First-principles data

crystal & system & theory & remark & desorption energy of the gaseous product [eV] \\
\hline
silanol-terminated alpha-quartz SiO$_{2}$ (0001) surface, 9.7 OH nm⁻², all geminal & etch step (*O)2SiF(OH) + HF(g) + HF(g) → (*O)SiF2(OH) + *OH + HF(g) (HF breaking the Si-O back bond, with a second HF as the proton's relay), surface area of 1.44 nm² per cell & RPBE//r2SCAN+rVV10 & not checked against measurements; a better way to the gas may need less & 0.24 \\